{"formula": "NbWMo2S8", "sg": "No. 44", "case": "(010) plane strained biaxially by -0.5%", "xc": "r2SCAN+D3(BJ)", "calculated VBM–CBM gap [eV]": 0.00}
{"formula": "BiTeF", "sg": "No. 186", "xc": "rVV10", "calculated VBM–CBM gap [eV]": 0.88}
{"formula": "HfNi12Ga3", "sg": "P4/mmm", "case": "+1% biaxial strain in the (001) plane", "xc": "DFT (PBE)", "calculated VBM–CBM gap [eV]": 0.00}
{"formula": "Sn2MgO3", "sg": "No. 129", "case": "(001) plane strained biaxially by -1.5%", "xc": "DFT (LDA)", "calculated VBM–CBM gap [eV]": 1.00}
{"formula": "Li7ZrO6", "sg": "No. 146", "xc": "DFT (r2SCAN)", "calculated VBM–CBM gap [eV]": 0.00}
{"formula": "lead zirconate", "sg": "No. 87", "xc": "r2SCANh", "calculated VBM–CBM gap [eV]": 3.51}
{"formula": "TiTaW2Mo4", "sg": "No. 123", "case": "(001) plane strained biaxially by +1.5%", "xc": "DFT (PBEsol)", "calculated VBM–CBM gap [eV]": 0.00}
{"formula": "yttrium iodide", "case": "free-standing 2D crystal", "xc": "hybrid DFT (HSE06)", "calculated VBM–CBM gap [eV]": 4.17}